{"formula": "H diffusion along the coincidence interface of Rh(111) with TiN(001)", "case": "near-coincidence 16:11 cell, rotated through 4.3°, TiN layer under 2.4% and -0.8% in-plane strain", "xc": "GGA-PBEsol", "remark": "the same calculation in r2SCAN missed its lab check; an idealized interface", "E_a along [-101], with any defect formation energy included [eV]": 0.36, "E_a along [1-21], with any defect formation energy included [eV]": 0.36, "minimum activation energy over directions, referenced to bulk diffusion [eV]": -0.13, "activation energy in the easiest direction minus the bulk value, plus the segregation energy [eV]": -0.40}
{"formula": "Pd diffusion along the coincidence interface of Rh(111) with O-terminated α-quartz SiO2(0001)", "case": "matched at 13:4 surface cells, rotated by 13.9°, SiO2 strained by -1.5% and -1.5%", "xc": "GGA-PBEsol", "remark": "the same calculation in r2SCAN missed its lab check; an idealized interface", "E_a along [-101], with any defect formation energy included [eV]": 2.63, "E_a along [1-21], with any defect formation energy included [eV]": 2.63, "minimum activation energy over directions, referenced to bulk diffusion [eV]": -1.31, "activation energy in the easiest direction minus the bulk value, plus the segregation energy [eV]": -1.82}
{"formula": "O diffusion along the coincidence interface of Mo(110) with two sheets of graphene", "case": "graphene strained by -0.1% and -2.6% to fit a 16:22 surface-cell match at 6.2° rotation", "xc": "rev-vdW-DF2", "remark": "the same calculation in r2SCAN missed its lab check; an idealized interface", "E_a along [-111], with any defect formation energy included [eV]": 1.72, "E_a along [1-12], with any defect formation energy included [eV]": 1.72}
{"formula": "Re transport along the (11-21)/[1-100] symmetric tilt grain boundary in hexagonal close-packed Ru", "xc": "GGA-PBEsol", "remark": "the same calculation in r2SCAN missed its lab check", "E_a along [1-100], with any defect formation energy included [eV]": 3.56, "E_a along [11-2-6], with any defect formation energy included [eV]": 3.66, "minimum activation energy over directions, referenced to bulk diffusion [eV]": -2.04, "activation energy in the easiest direction minus the bulk value, plus the segregation energy [eV]": -2.09}
{"formula": "Th diffusion along the coincidence interface of Ir(111) with bcc Ta(110)", "case": "domain matching at 6:5 surface unit cells, 19.5° twist, Ta carrying strains of 0.8% and -1.3%", "xc": "RPBE", "remark": "the same calculation in r2SCAN missed its lab check; an idealized interface; may depend on the cell's width", "E_a along [-101], with any defect formation energy included [eV]": 2.14, "E_a along [1-21], with any defect formation energy included [eV]": 2.14, "minimum activation energy over directions, referenced to bulk diffusion [eV]": -0.72, "activation energy in the easiest direction minus the bulk value, plus the segregation energy [eV]": -1.37}
{"formula": "C diffusion in Ir (bulk)", "xc": "r2SCAN+rVV10", "remark": "the same calculation in r2SCAN missed its lab check", "diffusion activation energy Q, including any defect formation [eV]": 1.61}
{"formula": "C diffusion along the coincidence interface of Ru(0001) with β-Si3N4(0001)", "case": "near-coincidence 25:3 cell, rotated through 30°, Si3N4 layer under 2.6% and 2.6% in-plane strain", "xc": "GGA-PBEsol", "remark": "the same calculation in r2SCAN missed its lab check; an idealized interface", "E_a along [2-1-10], with any defect formation energy included [eV]": 1.59, "E_a along [01-10], with any defect formation energy included [eV]": 1.59, "minimum activation energy over directions, referenced to bulk diffusion [eV]": 0.01, "activation energy in the easiest direction minus the bulk value, plus the segregation energy [eV]": -1.18}
{"formula": "Co diffusion along the Σ17 (410)[001] symmetric tilt grain boundary in fcc Cu", "xc": "GGA-PBEsol", "remark": "the same calculation in r2SCAN missed its lab check", "E_a along [001], with any defect formation energy included [eV]": 0.57, "E_a along [1-40], with any defect formation energy included [eV]": 1.38}
{"formula": "Si diffusion along the Σ7(321)[-111] STGB in fcc Al", "xc": "r²SCAN", "remark": "this method missed its lab check", "E_a along [-111], with any defect formation energy included [eV]": 0.97, "E_a along [1-45], with any defect formation energy included [eV]": 0.99, "minimum activation energy over directions, referenced to bulk diffusion [eV]": -0.38, "activation energy in the easiest direction minus the bulk value, plus the segregation energy [eV]": -0.75}
{"formula": "Zn interface diffusion at the Cu(111) ∥ α-Al2O3(0001) CSL interface (Al-terminated)", "case": "near-coincidence 13:4 cell, rotated through 13.9°, Al2O3 layer under -4.2% and -4.2% in-plane strain", "xc": "r²SCAN", "remark": "this method missed its lab check; an idealized interface; metastable, as the host can rebuild around the defect; the cell's two interfaces act on each other across the thin layer", "E_a along [-101], with any defect formation energy included [eV]": 1.57, "E_a along [1-21], with any defect formation energy included [eV]": 1.57, "minimum activation energy over directions, referenced to bulk diffusion [eV]": -0.33, "activation energy in the easiest direction minus the bulk value, plus the segregation energy [eV]": -0.89}
{"formula": "Ti diffusion along the coincidence interface of Ru(0001) with two sheets of graphene", "case": "graphene strained by -1% and -1% to fit a 13:16 surface-cell match at 13.9° rotation", "xc": "rev-vdW-DF2", "remark": "the same calculation in r2SCAN missed its lab check; an idealized interface", "E_a along [2-1-10], with any defect formation energy included [eV]": 3.11, "E_a along [01-10], with any defect formation energy included [eV]": 3.11, "minimum activation energy over directions, referenced to bulk diffusion [eV]": -1.93, "activation energy in the easiest direction minus the bulk value, plus the segregation energy [eV]": -2.87}
{"formula": "nitrogen diffusion along the Σ11 (113)[1-10] symmetric tilt grain boundary in face-centered cubic gold", "xc": "RPBE", "remark": "the same calculation in r2SCAN missed its lab check", "E_a along [1-10], with any defect formation energy included [eV]": 0.54, "E_a along [33-2], with any defect formation energy included [eV]": 0.65, "minimum activation energy over directions, referenced to bulk diffusion [eV]": -0.11, "activation energy in the easiest direction minus the bulk value, plus the segregation energy [eV]": -0.37}